Q: What does r²SCAN give for SbSeO (I4/mmm)?
A: The lattice constant a is 3.880 Å, the lattice constant c is 15.32 Å, the density is 6.241 g/cm³ and the mean distance to the nearest neighbour is 2.308 Å.

Task: estimate the r²SCAN result for MgPd2Ga (Fm-3m).
Answer: lattice constant a 6.200 Å, density 8.554 g/cm³ and mean distance to the nearest neighbour 2.684 Å

Q: What does r²SCAN give for Ni3Ag6InSb (Cm) (-0.5% uniaxial strain along [010])?
A: The lattice constant a is 8.682 Å, the lattice constant b is 4.041 Å, the lattice constant c is 10.64 Å, the density is 9.896 g/cm³, the mean distance to the nearest neighbour is 2.734 Å and the shortest distance from Ni to its first shell of neighbours is 2.696 Å.

Q: What does r²SCAN give for Ba4Ni (Pm-3m)?
A: The lattice constant a is 6.332 Å, the density is 3.977 g/cm³ and the mean distance to the nearest neighbour is 3.428 Å.

Task: estimate the r²SCAN result for an isolated sheet of PdNb2S6 (palladium niobium sulfide).
Answer: lattice constant a 3.288 Å, lattice constant b 18.24 Å, mean distance to the nearest neighbour 2.403 Å and height between the outermost atoms 3.630 Å

Task: estimate the r²SCAN+rVV10 result for monoclinic ZrNbSe4 (zirconium niobium selenide) (P2/m, no. 10) (uniaxial [001] strain of -1.5%).
Answer: lattice constant a 6.231 Å, lattice constant b 3.636 Å, lattice constant c 6.215 Å, density 5.898 g/cm³, mean distance to the nearest neighbour 2.622 Å and shortest distance from Zr to its first shell of neighbours 2.667 Å

Q: What does r²SCAN give for rhombohedral B2Al5P7 (R3m, no. 160) (4 GPa)?
A: The lattice constant a is 3.636 Å, the lattice constant c is 63.65 Å, the density is 2.552 g/cm³, the mean distance to the nearest neighbour is 2.175 Å, the shortest distance from P to its first shell of neighbours is 1.957 Å and the longest distance from P to its first shell of neighbours is 2.339 Å.

Task: estimate the r²SCAN result for TiCo2As2 (P-3m1).
Answer: lattice constant a 3.778 Å, lattice constant c 5.866 Å, density 7.228 g/cm³, mean distance to the nearest neighbour 2.337 Å, shortest distance from Ti to its first shell of neighbours 2.639 Å and longest distance from Ti to its first shell of neighbours 2.639 Å

Task: estimate the GGA-PBEsol result for Fe7Pt (P4/mmm).
Answer: lattice constant a 4.048 Å, lattice constant c 5.760 Å, density 10.31 g/cm³ and mean distance to the nearest neighbour 2.464 Å

Task: estimate the r²SCAN result for MoGeO4 (P-421m).
Answer: lattice constant a 4.524 Å, lattice constant c 6.105 Å, density 6.181 g/cm³ and mean distance to the nearest neighbour 1.920 Å

Task: estimate the r²SCAN result for Sc6O (P-31m) (-2.4% biaxial strain in the (0001) plane).
Answer: lattice constant a 5.575 Å, lattice constant c 5.295 Å, density 3.329 g/cm³, mean distance to the nearest neighbour 2.230 Å, shortest distance from O to its first shell of neighbours 2.230 Å and longest distance from O to its first shell of neighbours 2.230 Å

Q: What does HSE give for monoclinic InCdLiTe2Se (Cm, no. 8)?
A: The lattice constant a is 4.489 Å, the lattice constant b is 6.323 Å, the lattice constant c is 7.698 Å, the density is 4.998 g/cm³ and the mean distance to the nearest neighbour is 2.649 Å.

Q: What does HSE give for Hf2TiSiC4 (P3m1) (P3m1 order with 20% unlike pairs)?
A: The lattice constant a is 3.398 Å, the lattice constant c is 10.95 Å, the density is 7.293 g/cm³ and the mean distance to the nearest neighbour is 2.016 Å.

Task: estimate the r²SCAN result for orthorhombic MoCr2Ge (molybdenum chromium germanide) (Ama2, no. 40).
Answer: lattice constant a 4.658 Å, lattice constant b 6.659 Å, lattice constant c 6.670 Å, density 8.751 g/cm³ and mean distance to the nearest neighbour 2.394 Å

Q: What does r²SCAN+D3(BJ) give for monoclinic C6H10Te6 (C2, no. 5) (6 GPa)?
A: The lattice constant a is 16.08 Å, the lattice constant b is 5.062 Å, the lattice constant c is 7.412 Å, the density is 4.957 g/cm³ and the mean distance to the nearest neighbour is 1.411 Å.

Task: estimate the GGA-PBEsol result for rhombohedral intermetallic Ti7In4 (R-3m, no. 166).
Answer: lattice constant a 5.643 Å, lattice constant c 22.25 Å, density 6.449 g/cm³, mean distance to the nearest neighbour 2.779 Å, shortest distance from Ti to its first shell of neighbours 2.671 Å and longest distance from Ti to its first shell of neighbours 3.029 Å

Task: estimate the GGA-PBEsol result for monoclinic Ta2Nb3Te4 (tantalum niobium telluride) (Cm, no. 8).
Answer: lattice constant a 14.48 Å, lattice constant b 3.634 Å, lattice constant c 10.24 Å, density 10.03 g/cm³, mean distance to the nearest neighbour 2.777 Å and β of the conventional cell 135.0 °

Task: estimate the r²SCAN result for triclinic BiCdAsO5 (P-1, no. 2) (under biaxial strain of -3% in the (001) plane).
Answer: lattice constant a 5.328 Å, lattice constant b 6.782 Å, lattice constant c 7.104 Å, density 7.066 g/cm³, mean distance to the nearest neighbour 1.875 Å and shortest distance from O to its first shell of neighbours 1.693 Å

Q: What does rVV10 give for trigonal ordered Si0.5Ge0.5S2 (P-3m1, no. 164)?
A: The lattice constant a is 3.403 Å, the lattice constant c is 23.37 Å, the density is 3.243 g/cm³ and the mean distance to the nearest neighbour is 2.397 Å.

Q: What does HSE give for cubic BaSiCl6 (Fm-3m, no. 225)?
A: The lattice constant a is 10.51 Å, the density is 2.165 g/cm³ and the mean distance to the nearest neighbour is 2.314 Å.

Task: estimate the HSE result for rhombohedral LuCuO2 (lutetium copper oxide) (R-3m, no. 166) (uniaxial [1-100] strain of -1.6%).
Answer: lattice constant a 3.413 Å, lattice constant c 17.25 Å, density 7.667 g/cm³, mean distance to the nearest neighbour 1.930 Å, shortest distance from Cu to its first shell of neighbours 1.830 Å and longest distance from Cu to its first shell of neighbours 1.830 Å

Task: estimate the r²SCAN+rVV10 result for SnSi4C3Ge2 (Imm2).
Answer: lattice constant a 3.116 Å, lattice constant b 3.226 Å, lattice constant c 31.79 Å, density 4.285 g/cm³, mean distance to the nearest neighbour 2.025 Å and shortest distance from Si to its first shell of neighbours 1.803 Å

Q: What does r²SCAN give for CuWS4 (P2/c) (at 6 GPa)?
A: The lattice constant a is 5.103 Å, the lattice constant b is 6.815 Å, the lattice constant c is 5.833 Å, the density is 6.152 g/cm³, the mean distance to the nearest neighbour is 2.290 Å and the shortest distance from Cu to its first shell of neighbours is 2.296 Å.

Q: What does r²SCAN+rVV10 give for monoclinic WSn2S6 (tungsten tin sulfide) (C2/m, no. 12) (uniaxial [010] strain of -1%)?
A: The lattice constant a is 16.12 Å, the lattice constant b is 3.491 Å, the lattice constant c is 7.253 Å, the density is 5.101 g/cm³, the mean distance to the nearest neighbour is 2.466 Å and the shortest distance from W to its first shell of neighbours is 2.385 Å.